Task: estimate the r²SCAN result for ZnIn₆Al₂SnN₁₀ in P2₁.
Answer: volume 14 Å³/atom

Task: estimate the r2SCAN+D4 result for the (0001) surface of W12Te2Se11S11 in P31m.
Answer: surface energy 0.2 J/m2